With ωB97M-V/SMD//B3LYP-D4, we obtain for the reaction of Si(CH<sub>3</sub>)(NH<sub>2</sub>)<sub>2</sub>–NHSiH<sub>3</sub> (model compound for SiCN) with H<sub>3</sub>PO<sub>4</sub> and the H<sub>3</sub>O⁺ ion that cleaves the Si–N linkage in water (associative route in 1 M pre-associated etchant with 3 extra explicit solvent waters) (remark: this method missed its lab check; probably overstates the barrier, as another protonated group would leave first; ωB97M-V's Si-N barriers are far below those from measured etch rates) a Gibbs free energy barrier at 25 °C (largest rise from the reactants or any preceding minimum) of 45.2 kJ mol⁻¹ and a log10 of the Eyring rate constant per bond (s⁻¹) at 25 °C and 1 M preassociated etchant of 4.9.

With LDA, we obtain for a bilayer of WSiGeN4 (N-Si-N-W-N-Ge-N from the bottom) on WSi2N4 in AbBcBbA CbBaBbC stacking (stacking order: bottom → top, anions: uppercase, in-plane lattices: strained to match) (remark: not checked against measurements) an energy relative to AbBcBbA BaAcAaB stacking of 45.39 meV per unit cell, a van der Waals gap (distance between facing atomic planes) of 3.190 Å, a potential step ΔV (upper minus lower vacuum) of -538.0 mV, an interlayer shear mode (SM) frequency for rigid layers of 5.4 cm⁻¹ and a rigid-layer LBM frequency of 19.2 cm⁻¹.

Calculations on the reaction NiCl* → Ni* + Cl* on Ni-terminated δ-Ni2Si(100) (axes b < a < c) precovered with 15.3 Si per nm² (supercell area of 1.05 nm²) with rev-vdW-DF2 (remark: the barrier may be far too high, as the path may not begin at the reactant's lowest pose) yield a TS Ni···Cl distance (bond cleavage) of 2.34 Å, an imaginary frequency of the transition state (magnitude, rigid slab) of 35 cm⁻¹, a Bader charge on the adsorbate in the transition state (net) of -0.86 e and a ZPE difference between transition state and initial state of 0.00 eV.

With HSE06, we obtain for an O vacancy with added 2 H near the interface of amorphous Al2O3 on ZnO(11-20) (0.5 Å into the ZnO from interface 1) (remark: one site in one model; the passivant doesn't stay bonded at the defect) an integrated spin density in charge state +3 of 1 μ_B and a maximum Hirshfeld spin moment on a single atom (Zn), charge state +3 of 0.23 μ_B.

With r2SCAN + Kubo-Greenwood on PBEsol geometries, we obtain for fluorine atoms randomly occupying silicon lattice sites in NiSi (Pnma) (Si-site fraction 24%, overall site fraction 12.0/100, no phonons, direction-averaged) (remark: the lattice partly rebuilt itself on relaxing; a cell changed shape, which a film might not allow; not fully relaxed) a residual (zero-temperature) resistivity of 217 micro-ohm cm and a residual resistivity per unit defect concentration of 18 μΩ cm per % of sites.

With transition-state theory on r2SCAN+rVV10, we obtain for a stepped W(110) surface with a single Hf adatom at a close-packed step (remark: this method missed its lab check on barriers; the program warned about an electronic state; the slab's magnetism may be an artefact) an interlayer mass-transport rate per path, hopping mechanism, downward, at 25 °C of 2.6e-19 s⁻¹, an interlayer mass-transport rate per path, hopping mechanism, downward, at 100 °C of 4.2e-13 s⁻¹, an interlayer mass-transport rate per path, hopping mechanism, downward, at 250 °C of 5e-06 s⁻¹ and an interlayer mass-transport rate per path, hopping mechanism, downward, at 400 °C of 0.042 s⁻¹.

With LAK + Landauer transport, we obtain for Cu substituting for Ru at the Σ5 (210)[001] symmetric tilt grain boundary in CsCl-type RuAl (0.84 solute atoms per nm²) (remark: the same calculation in r2SCAN missed its lab check on pure metals' clean boundaries; the solute hardly binds there; the solute's site lies off the boundary plane; may not be converged) an excess specific resistance relative to the clean boundary of 0.15 fΩ m², a specific resistance of 2.10 fΩ m², a mean probability of electron backscattering at the interface of 73.6 % and a specific Landauer conductance (per unit area) of 0.3508 ×10¹⁵ S/m².

With rev-vdW-DF2, we obtain for an ordered monolayer of the alkene C8H8 (C-H* + R-CH=CH2 → C-CH2CH2R*, R = phenyl) on H-covered diamond(111) with one H per top C site (Γ = 5.21 molecules nm⁻², 2/cell) (remark: not checked against measurements) an average reaction energy per adsorbate (uncoated surface and gas as reference, negative = favourable) of -0.24 eV and a reaction energy per unit area relative to the uncoated surface and gas-phase molecules (negative = favorable) of -1.3 eV/nm².

Calculations on an O atom (bonded to 1 In and 3 Zn at 1.96 to 2.27 Å) in amorphous In-Ga-Zn-O (In:Ga:Zn = 1:1:2) (non-defective cell, melt-quench realization 7) with r2SCAN (remark: such values missed their lab check; a learned potential made the glass) yield a ¹⁷O quadrupolar coupling constant C_Q of -1.82 MHz and a η (EFG) of 0.66.

Calculations on interstitial H near the interface of amorphous Y2O3 on amorphous SiO2 (3.9 Å into the amorphous SiO2 from interface 1, bonded to 1 O at charge +1, bonded to 1 Si at charge -1) with r2SCAN (remark: one site in one model; shallow levels aren't counted; its depth differs with its charge) yield a stable charge state at the VBM of amorphous Y<sub>2</sub>O<sub>3</sub> of 1 e and a stable charge state at the CBM of amorphous Y<sub>2</sub>O<sub>3</sub> of -1 e.

With DD-RSH-CAM, we obtain for Si on Se's site in orthorhombic Sb2Se3 (Pnma) (on the 4c site with 3 Sb neighbours at a mean 2.87 Å) (remark: a further charge may be stable) a max. stable charge state q of 4 e and a lowest value of q among the stable charge states of -2 e.

Calculations on the aqueous cleavage of the B-N bond of B(NH2)2-NHB(NH2)2 (a cluster model of boron nitride) by HF with H3O⁺ (3 further explicit waters, etchant at 1 mol/L, its parts already together, associative path) with PBE0-D3(BJ)/SMD//B3LYP-D4 (remark: this method missed its lab check) yield a Gibbs free energy of the reactant complex relative to the separated reactants at 25 °C of -46.6 kJ mol⁻¹, a G(TS1) − G(separated reactants) for B–F formation at 25 °C of -15.1 kJ mol⁻¹, a relative Gibbs energy of intermediate 1 (adduct, 25 °C, separated reactants = 0) of -70.8 kJ mol⁻¹, a relative Gibbs energy of TS2 (hydrogen transfer, 25 °C, separated reactants as zero) of -68.9 kJ mol⁻¹, a relative Gibbs energy of the adduct INT2 (25 °C, separated reactants as zero) of -104.5 kJ mol⁻¹ and a Gibbs free energy change for forming the third intermediate (adduct) from the isolated reactants at 25 °C of -61.0 kJ mol⁻¹.

Calculations on outward diffusion of Si at the Nb(110) surface (1.6 Si atoms/nm², from its most stable site 2.15 to 4.3 Å deep to that on the surface) with RPBE on rescaled rev-vdW-DF2 geometries (remark: not checked against measurements; metastable, as a structure with a displaced host atom lies lower; a lower route may have been missed; the saddle leads to a state with a displaced host atom; not the effective barrier, as the route passes a lower minimum that would trap the atom) yield a saddle-point energy relative to the initial site, ZPE not included of 1.17 eV.

With G0W0@ωB97X-D3(BJ)//ωB97X-D3(BJ), we obtain for gaseous Hf(CF3)(NMe2)3 (name: tris(dimethylamido)(trifluoromethyl)hafnium) (remark: not checked against measurements) a binding energy of occupied level 13 counted down from the HOMO, degenerate levels counted once of 15.7 eV, a binding energy of occupied level 14 counted down from the HOMO, degenerate levels counted once of 16.3 eV, a binding energy of occupied level 15 counted down from the HOMO, degenerate levels counted once of 17.5 eV, a binding energy of occupied level 16 counted down from the HOMO, degenerate levels counted once of 18.4 eV, a binding energy of occupied level 17 counted down from the HOMO, degenerate levels counted once of 20.1 eV and a binding energy of occupied level 18 counted down from the HOMO, degenerate levels counted once of 21.8 eV.

With r2SCAN with half a core hole, we obtain for an O atom (neighbours Ga at 1.82 Å (which has 5 O), Ga at 1.94 Å (5 O), In at 2.18 Å (6 O)) in amorphous InGaZnO4 (cooled at 270 K/ps) (defect-free, quenched sample 5, rearranged to a lower form, 1 eV broadening, energy scale calibrated to ZnO's measured peak) (remark: not checked against measurements; a learned potential made the glass) an O K-edge absorption cross section at the 1st of 2 peaks of 0.98 Mb and an O K-edge XAS intensity at the top of peak 2 of 2 (as a cross section) of 0.96 Mb.

With TASK on r2SCAN geometries, we obtain for Zn2SnO4 (P4122) with Hf on 12.5% of the Zn sites (3.1×10²¹ cm⁻³) (periodic array of neutral dopants, site beside 6 O, at the undoped r2SCAN lattice, site symmetry 1, no spin-orbit coupling) (remark: not checked against measurements; another form is close in energy, and other methods may prefer it) a theoretical centroid of the lowest in-gap impurity band above the VBM of 0.17 eV, a theoretical bottom of the lowest impurity band in the gap, above the valence band edge of 0.05 eV, a theoretical upper band edge of the lowest dopant band within the bandgap, referenced to the VBM of 0.29 eV, a filling fraction of the lowest-lying in-gap impurity band of 100 %, a PDOS weight on Hf of the lowest in-gap impurity state of 1 % and a weight on atoms neighboring Hf of the lowest impurity band in the band gap of 9 %.

With harmonic transition-state theory on optB88-vdW//rev-vdW-DF2, we obtain for (CH3)2NNH2* → N(CH3)2* + NH2* on ruthenium(0001) with a preadsorbed cymene layer of 0.6 molecules per nm² (1.59 nm² cell, cymene: p-cymene) (remark: the same calculation in rev-vdW-DF2 missed its lab check on clean surfaces' barriers; may be too fast, as any rise to the separated fragments isn't counted) a lg(k<sub>fwd</sub>/s⁻¹) at 200 °C of 11.0, a lg(k<sub>fwd</sub>/s⁻¹) at 300 °C of 11.4 and a lg(k<sub>fwd</sub>/s⁻¹) at 400 °C of 11.7.

With RPBE ΔSCF on r2SCAN+rVV10 geometries, we obtain for a Mo atom (bonded to O and 4 Cl, and to N and Ta of the surface) of intact adsorbed MoOCl4 on distorted cubic TaN(100) without adsorbates (adsorbed at a surface density of 0.65 × 10¹⁴ per cm²) (remark: not checked against measurements; the thin slab distorts; the surface is metastable, as it has a lower form; partly dissociated, with a bond stretched by over 18%; the slab is probably too thin, so it may be 0.4 eV off; at best metastable, as a reacted form is lower; less sure for a transition metal in a compound) a ΔBE(Mo 3d5/2) vs. Mo bonded to O and 4 Cl in MoOCl<sub>4</sub>(g) (adsorbate-free surface work function added) of -8.01 eV.

With r2SCAN on r2SCAN+rVV10 geometries, we obtain for one Cl2 molecule in amorphous TiSi<sub>2</sub>O<sub>6</sub> network (at one cell's bottleneck, in a ring of 4 Ti, 5 Si and 9 O atoms, centred 1.96 Å from the nearest atom of the undisturbed glass, closest contact Cl to O 2.65 Å) (remark: not checked against measurements; a learned potential made the glass; for the intact gas, which may also react with the glass) a gas permeation barrier, taken as the maximum insertion energy along the easiest path through the glass with respect to the free gas of 2.28 eV and an E<sub>TS</sub> − E<sub>min</sub> for diffusion (TS: highest point of the easiest path through the glass, min: lowest-energy site) of 2.38 eV.

Calculations on one He atom on free-standing graphene with a trivacancy with r2SCAN+rVV10 yield a zero-point contribution to the permeation TS energy with respect to the isolated gas-phase species of 0.087 eV.

Calculations on Ti–N bond cleavage in TiF<sub>3</sub>-NHTi(OH)<sub>3</sub> (a cluster model of the oxidized titanium nitride surface) by F⁻ in aqueous solution (3 added explicit waters, c(etchant) = 1 mol/L, via initial addition of the new group to the metal) with PBE0-D3(BJ)/SMD//B3LYP-D4 (remark: this method missed its lab check; the metal has fewer neighbors than in many solids, so may react far more easily than its film; the metal may hold too few waters; ωB97M-V's barriers on metals are below measured ones; forms with a further bridge, which can be much lower, were left out) yield a Gibbs free energy barrier at 25 °C (largest rise from the reactants or any preceding minimum) of 22.6 kJ mol⁻¹ and a log10 of the Eyring rate constant per bond (s⁻¹) at 25 °C and 1 M etchant of 8.8.

With r2SCAN, we obtain for an In atom (bonded to 5 O; to 6 O without the defect; 2.29 Å from the defect) at an O vacancy (charge +2; the missing O was bonded to 3 In and 2 Zn; nearest metals In at 2.3 Å, Zn at 2.5 Å, In at 2.5 Å, Zn at 2.5 Å and In at 2.6 Å) in amorphous In-Ga-Zn-O (In:Ga:Zn = 4:1:1) (remark: such values missed their lab check, which had only other elements; a learned potential made the glass; includes a lasting rearrangement of the glass) a ¹¹⁵In C_Q of 187 MHz and a η (EFG) of 0.08.

With PBEsol ΔSCF on r2SCAN+rVV10 geometries, we obtain for a C atom (in C4HF6; bonded to 2 F and C, and to O of the surface) of reacted hexafluorobutadiene (turned into C4HF6 (with H from the slab, on Hf and O)) on HfO<sub>2</sub>(001) (monoclinic, hydroxylated, bridging OH at 7.6 nm⁻²) (adsorbed at a surface density of 0.95 × 10¹⁴ per cm²) (remark: not checked against measurements; other products may be lower) a ΔBE(C 1s) vs. C bonded to 2 F and C in C<sub>4</sub>F<sub>6</sub>(g) of 0.45 eV.

With r2SCAN, we obtain for a V_Si defect in the near-interface region of SiO<sub>2</sub>-on-Si<sub>0.75</sub>Ge<sub>0.25</sub>(110) with Si<sub>0.75</sub>Ge<sub>0.25</sub> pseudomorphically strained to Si (within Si<sub>0.75</sub>Ge<sub>0.25</sub>, 2.9 Å from interface no. 1) (remark: one site in one model; shallow levels aren't counted; includes a wider rearrangement of the stack; its rebonding leaves an atom further out short of a bond) a preferred charge state in the p-type limit (Fermi level at the Si<sub>0.75</sub>Ge<sub>0.25</sub> VBM) of 0.00 e and a stable charge state at the CBM of Si<sub>0.75</sub>Ge<sub>0.25</sub> of -2 e.